{"compound": "isolated Pt atom adsorbed at the B-type ledge of Ag(111) (triangular microfacet geometry)", "method": "transition-state theory on RPBE with r²SCAN+rVV10's prefactor", "remark": "the same calculation in r2SCAN+rVV10 missed its lab check on barriers; the adatom is metastable, as it's lower once it enters or rearranges the surface", "rate per path of hopping along the step's foot (25 °C) [s⁻¹]": 49000, "rate per path of hopping along the step's foot (100 °C) [s⁻¹]": 1.6e+06, "rate per path of hopping along the step's foot (250 °C) [s⁻¹]": 8.6e+07, "rate per path of hopping along the step's foot (400 °C) [s⁻¹]": 7.8e+08}
{"compound": "Mo", "space_group": "Im-3m", "system": "randomly placed Pd atoms on Mo sites, 12.0 per 100 lattice sites, atoms at rest, averaged over directions", "method": "PBEsol + Kubo-Greenwood", "residual resistivity [μΩ cm]": 56.3, "residual resistivity per defect concentration [μΩ cm per % of sites]": 4.7}
{"compound": "amorphous GeS2", "system": "one HF molecule, at one cell's bottleneck, centred 2.37 Å from the nearest atom of the undisturbed glass, closest contact H to S 2.02 Å, at the transition state", "method": "r²SCAN+rVV10", "remark": "a learned potential made the glass", "Bader charge of the molecule [e]": -0.09, "bond length in the molecule [Å]": 0.956, "largest displacement of an atom of the glass [Å]": 0.75, "strain energy of the glass [eV]": 0.21}
{"compound": "amorphous As2Se3", "system": "reaction As-Se + HF → As-F + H-Se of one molecule with one As-Se bond, at one 2.4 Å bond picked as typical, with the attacked As bonded to 3 Se, and the leaving Se to 2 As at an angle of 100° to the bond", "method": "transition-state theory on r²SCAN+rVV10", "remark": "not checked against measurements; a learned potential made the glass; the highest of 2 saddles; no tunnelling or back reaction", "log10 of the prefactor in s⁻¹ (including the zero-point term, 900 °C)": 12.2}
{"compound": "the reaction HI* → H* + I* on Ru/Si-terminated CsCl-type RuSi(110) precovered with 5.1 I per nm²", "system": "0.97 nm² cell", "method": "r²SCAN+rVV10//rev-vdW-DF2", "remark": "not checked against measurements; the layer rearranges into a higher form than its reference, and a lower one may exist", "reaction energy (each species adsorbed separately) [eV]": -0.20}
{"compound": "the transition state of the gas-phase protolysis Pt(CH3)2Cp(OH) + H2O → Pt(CH3)Cp(OH)2 + CH4", "system": "singlet path", "method": "ωB97X-D3(BJ)", "Pt-C distance (breaking bond) [Å]": 2.25, "Pt-C Mayer bond order (breaking bond)": 0.54, "H-O distance (breaking bond) [Å]": 1.41, "H-O Mayer bond order (breaking bond)": 0.32, "Pt-O distance (forming bond) [Å]": 2.12, "Pt-O Mayer bond order (forming bond)": 0.47}
{"compound": "gaseous SeO(OH)", "system": "name: hydroxooxoselenium", "method": "binary-encounter-Bethe (BEB) theory on G0W0 levels//ωB97X-D3(BJ)", "remark": "not checked against measurements", "total electron-impact ionization cross section at 70 eV [Å²]": 7.14, "total electron-impact ionization cross section at 100 eV [Å²]": 7.15, "total electron-impact ionization cross section at 200 eV [Å²]": 5.92, "total electron-impact ionization cross section at 500 eV [Å²]": 3.59, "total electron-impact ionization cross section at 1000 eV [Å²]": 2.20}
{"compound": "NiSi", "space_group": "Pnma", "system": "La on Si's site", "method": "optB86b-vdW on r²SCAN geometries", "remark": "not checked against measurements; may not be converged with the cell's size", "solution energy (against bulk La and bulk Si) [eV]": 2.31}
{"compound": "the reaction Co(tmeda)Cl2* → Co(CH3N(CH2)CH2CH2N(CH3)CH3)Cl2* + H* on Si-terminated CoSi2(111) precovered with 8.1 H per nm²", "system": "1.49 nm² cell, tmeda: tetramethylethylenediamine", "method": "optB88-vdW//rev-vdW-DF2", "remark": "the same calculation in rev-vdW-DF2 missed its lab check on clean surfaces' barriers; the layer has a lower arrangement that the search missed; the barrier may be far too high, as the path may not begin at the reactant's lowest pose; the clean surface was searched harder than the layer; the clean surface's value is doubtful", "energy of the transition state less that on the clean surface, both relative to the gas [eV]": 0.67}
{"compound": "bare TiN(100)", "system": "surface Ti atom (bonded to 5 N, and to C of the adsorbate; 0.1 Å above the adsorbate-free surface's top heavy atom; one of 2 alike) beside intact adsorbed C2H2, coverage 0.86 per nm²", "method": "r²SCAN ΔSCF on r²SCAN+rVV10 geometries", "remark": "its lab check passed, but had no case like this; its calibration, in a metal, may not carry over", "core-level Ti 2p3/2 binding energy (from the Fermi level, calibrated to one measured line) [eV]": 455.02}
{"compound": "θ-Al2O3", "space_group": "C2/m", "system": "Ga_Al-Hf_Al, lowest-energy structure taken separately for each charge", "method": "r²SCAN", "remark": "not checked against measurements", "lowest principal value of the elastic dipole (positive if it expands the crystal) (charge -1, Fermi level at the valence band top) [eV]": 10.9, "middle principal value of the elastic dipole (positive if it expands the crystal) (charge -1, Fermi level at the valence band top) [eV]": 14.3, "highest principal value of the elastic dipole (positive if it expands the crystal) (charge -1, Fermi level at the valence band top) [eV]": 28.5}
{"compound": "amorphous GeSe2 network", "system": "reaction Ge-Se + HBr → Ge-Br + H-Se of one molecule with one Ge-Se bond, for one 2.39 Å Ge–Se bond chosen for its low-energy transition state, attacked Ge coordinated by 4 Se, leaving Se by 2 Ge, Ge–Se–Ge angle 103°", "method": "rev-vdW-DF2 on r²SCAN+rVV10 geometries", "remark": "barely checked against measurements; a learned potential made the glass; probably about 0.2 eV too low, to judge by coupled cluster on molecules; the highest of 3 saddles; a higher saddle may lie on the way", "activation barrier (from the molecule's lowest state beside the bond) [eV]": 0.40}
{"compound": "FeF3(01-12) at its fivefold site", "system": "reaction Fe* + 3 F* + Al(CH3)3(g) → Fe vacancy + FeF2(CH3)(g) + AlF(CH3)2(g) at a top Fe atom (originally bonded to 5 F), lateral cell area of 1.33 nm²", "method": "RPBE//r²SCAN+rVV10", "remark": "r2SCAN+rVV10 missed its lab check on which materials etch", "overall reaction energy per atom removed [eV]": 1.37}
{"compound": "S diffusion along the Σ5 (001) twist grain boundary in fcc Ir", "method": "RPBE", "remark": "the same calculation in r2SCAN missed its lab check", "activation energy including any defect formation (along [310]) [eV]": 2.04, "activation energy including any defect formation (along [-130]) [eV]": 2.04}
{"compound": "C", "space_group": "P63/mmc", "system": "cleavage on the (11-20) plane, graphitic structure, cut between atomic planes 1.23 Å apart", "method": "optB88-vdW on rescaled r²SCAN+rVV10 geometries", "remark": "not checked against measurements; may depend on the slab's thickness; the clean faces are a reconstruction, which may need heat to form", "relaxed work of separation (both faces together, in the 1×1 cell) [J/m²]": 6.67}
{"compound": "hydroxylated wurtzite ZnO(0001), with 5.6 bridging OH per nm²", "system": "surface Zn atom (bonded to 4 O; 1.2 Å below the adsorbate-free surface's top heavy atom; one of 2 alike) beside the adsorbed product of the step O-H* + In(acac)3 → O-In(acac)2* + Hacac, coverage 0.92 per nm²", "method": "r²SCAN on r²SCAN+rVV10 geometries", "remark": "the slab has an unscreened polarization field; the product may have lower forms", "Bader charge of Zn (ground state) [e]": 1.29, "Bader charge of Zn (with the core hole, counting its charge) [e]": 1.85, "range of the initial-state Zn 2p3/2 shifts over the like atoms (highest less lowest) [eV]": 0.27}